Within r²SCAN, AgPuF5 in No. 15 is found to have a minimum Pu–F interatomic distance of 2.12 Å and a minimum Ag–F interatomic distance of 2.33 Å.
Rb2PtBrCl3 in No. 38 was studied in r2SCAN+rVV10, where its minimum Pt–Cl interatomic distance equals 2.31 Å, its minimum Pt–Br interatomic distance equals 2.44 Å and its minimum Rb–Cl interatomic distance equals 3.31 Å.
TiPt in Pnma was studied in r²SCAN, where its minimum Ti–Pt interatomic distance equals 2.59 Å.
GdCo2SiC in No. 63 was studied in r²SCAN, where its minimum Co–C interatomic distance equals 1.75 Å, its minimum Co–Si interatomic distance equals 2.35 Å and its minimum Gd–C interatomic distance equals 2.57 Å.